Computed values

1. rhombohedral Hf1 O3 Zn1 in R3c: r²SCAN static relative permittivity 27.9
2. Li6S2Se in I4/mmm, -0.75% biaxial strain in the (001) plane: PBEsol static relative permittivity 7.5
3. K5H4F in Immm: PBEsol static relative permittivity 7.6
4. orthorhombic Cd1 Mg2 Se2 Te1 in Cmc2₁, -3% uniaxial strain along [100]: r²SCAN static relative permittivity 7.9
5. wurtzite-derived Mg₂PN₃, +2% biaxial strain in the (100) plane, other dimensions held: r²SCAN static relative permittivity 9.7
6. monoclinic Bi1 Sb1 Se6 Y2 in Pm, on the lattice of Y2BiSbS6: PBEsol (remark: doubtful) static relative permittivity 32.0
7. rock-salt TlBr in Fm-3m: LDA static relative permittivity 17.2 [expt.: TlBr (Pm-3m): static permittivity = 30]
8. triclinic Cs1 Ga1 Ge1 S3 Se1 in P1: r²SCAN static relative permittivity 10.3
9. polar orthorhombic ZrO₂: r²SCAN static relative permittivity 25.8 [expt.: ZrO2 (phase not stated): static permittivity = 25]
10. rhombohedral O6 Sc1 Y3 in R-3: r²SCAN static relative permittivity 13.1
11. monoclinic Al1 Au3 Rh2 S6 in C2/m: PBEsol static relative permittivity 13.1
12. monoclinic ordered Hf₀.₅Zr₀.₅GeO₄ in Cm, at 5 GPa: PBEsol static relative permittivity 12.0
13. trigonal H6 K2 Na1 Rh1 in P-3m1: PBEsol static relative permittivity 6.1
14. tetragonal ordered Hg₀.₅Cd₀.₅C₂N₂S₂ in I-4: PBEsol static relative permittivity 5.8
15. zircon-type LuVO4 in I41/amd, +2.4% uniaxial strain along [001]: PBEsol static relative permittivity 13.6
16. orthorhombic In1 Mg2 N4 P1 in Pmn2₁: r²SCAN+D4 static relative permittivity 9.0